Simulation summary

MS1 predicts that Pd3Au3InSb (No. 6) has an enthalpy of formation of -0.29 eV/atom.
DFT-HSE06 predicts that Co6LiZnGa4 (No. 139) has an enthalpy of formation of 0.08 eV/atom.
DFT-r2SCAN predicts that Y4ZnGa3 (No. 44) has an enthalpy of formation of -0.67 eV/atom.
r²SCAN+rVV10 gives Ag3Al (No. 166) (remark: doubtful: it includes the strain energy of another functional's geometry) an enthalpy of formation of -0.01 eV/atom.
DFT-r2SCAN predicts that La2NiPtPd4B (No. 107) has an enthalpy of formation of -0.71 eV/atom.
DFT-r2SCAN predicts that AlB2-type YB2 has an enthalpy of formation of -0.64 eV/atom.
MACE-MPA-0 (machine-learned potential) predicts that NbMo6 (No. 166) has an enthalpy of formation of -0.06 eV/atom.
DFT-HSE06 predicts that MgPd3Au3 (P63/m) (remark: doubtful: it includes the strain energy of another functional's geometry) has an enthalpy of formation of -0.40 eV/atom.
SCAN predicts that SnSi2Ge3C2 (Pmm2) (remark: doubtful: it includes the strain energy of another functional's geometry) has an enthalpy of formation of 0.57 eV/atom.
N12 predicts that Na4Lu4SeS7 (No. 160) (remark: doubtful: it includes the strain energy of another functional's geometry) has an enthalpy of formation of -1.67 eV/atom.
DFT-PBEsol gives Mg4La3 (No. 139) an enthalpy of formation of -0.04 eV/atom.
PET-OMat-S (machine-learned potential) predicts that a sheet of VPt3S2Se6 (Pm) (1 layer) (remark: doubtful: it includes the strain energy of another functional's geometry) has an enthalpy of formation of -0.43 eV/atom.
DFT-HSE06 gives Hf2ScRu4In (No. 10) an enthalpy of formation of -0.78 eV/atom.
DFT-PBEsol predicts that Hf12CoPt3 (No. 202) has an enthalpy of formation of -0.41 eV/atom.
DFT-r2SCAN predicts that AgGaSe2 (No. 33) has an enthalpy of formation of -0.54 eV/atom. In the lab, AgGaSe2 (I-42d) shows a formation enthalpy of -239.4 kJ/mol (298 K, EMF).
r²SCAN+rVV10+SOC gives CsScS2 (No. 160) an enthalpy of formation of -2.07 eV/atom.
DFT-r2SCAN gives Sr6AlGa3As8 (No. 1) an enthalpy of formation of -1.09 eV/atom.
DFT (LDA) gives LiSrMgSiN3 (C2/m) (remark: doubtful: it includes the strain energy of another functional's geometry) an enthalpy of formation of -1.24 eV/atom.
SG4 predicts that RuBiAs (No. 14) (remark: doubtful: it includes the strain energy of another functional's geometry) has an enthalpy of formation of -0.12 eV/atom.
DFT-HSE06 predicts that RbCdBiBrCl5 (P1) has an enthalpy of formation of -1.33 eV/atom.
DFT-r2SCAN gives a nanosheet of 1T-NbTe2 (1 monolayer) (remark: doubtful: it includes the strain energy of another functional's geometry) an enthalpy of formation of -0.48 eV/atom.
DFT-HSE06 gives Ti2InS (No. 160) (remark: doubtful: it includes the strain energy of another functional's geometry) an enthalpy of formation of -0.84 eV/atom.
DFT (LDA) predicts that ScMoC2 (P63/mmc) (remark: doubtful: it includes the strain energy of another functional's geometry) has an enthalpy of formation of -0.45 eV/atom.
TM predicts that HfSbTe (No. 71) (remark: doubtful: it includes the strain energy of another functional's geometry) has an enthalpy of formation of -0.73 eV/atom.